Calculated properties

formula & case & method & remark & result \\
\hline
Pt(CH3)(CO)2* decomposition to Pt(CO)2* + CH3* on an Si-terminated PtSi(011) slab with axes labelled so that b < a < c & - & r2SCAN+rVV10//rev-vdW-DF2 & this method puts whole depositions too far uphill & ΔE_rxn (species adsorbed separately) -1.92 eV \\
silicon (100)-(2×1) with a single fluorine on each dimer atom & etch step (*Si)2(*SiF)SiF + F2(g) → (*Si)2SiF2 + *SiF2 (F2 breaking the Si-Si dimer bond), 1.18 nm² cell & ωB97M-V//r2SCAN+rVV10 & not checked against measurements & reaction energy from the separated reactants to the product -8.64 eV \\
Ta(HI)NI* → TaNI* + HI* on the N-terminated ε-TaN(10-11) surface & - & optB88-vdW//rev-vdW-DF2 & this method puts whole depositions too far uphill & ΔE_rxn (species adsorbed separately) -0.19 eV \\
NH2NH* dissociation to NHNH* + H* on F/Rh(111) with 11.9 F atoms/nm² & 1.01 nm² cell & RPBE//rev-vdW-DF2 & not checked against measurements & ΔE_rxn (species adsorbed separately) 1.41 eV \\
reaction CCHO* + O* → CCO* + OH* on the Ru(10-15) surface & - & RPBE//rev-vdW-DF2 & not checked against measurements & ΔE_rxn (species adsorbed separately) 0.34 eV \\
reaction W((CH3)3CN)(N(CH3)2)* → W((CH3)3CN)* + N(CH3)2* on W(110) & - & rev-vdW-DF2 & this method puts whole depositions too far uphill; a bond is so stretched that an adsorbate may be little more than its pieces; a ligand is bound by another atom than usual & ΔE_rxn (species adsorbed separately) 0.18 eV \\
dissociation of adsorbed Ti(NH2)F3 into adsorbed Ti(NH)F3 and H on the N/Ti-terminated TiN(100) surface & - & rev-vdW-DF2 & this method puts whole depositions too far uphill & ΔE_rxn (species adsorbed separately) 0.92 eV \\
reaction CH3N(CH3)CH2CHN(CH3)CH3* + O* → CH3N(CH3)CHCHN(CH3)CH3* + OH* on the Co(0001) surface & - & r2SCAN+rVV10//rev-vdW-DF2 & not checked against measurements & ΔE_rxn (species adsorbed separately) -0.11 eV \\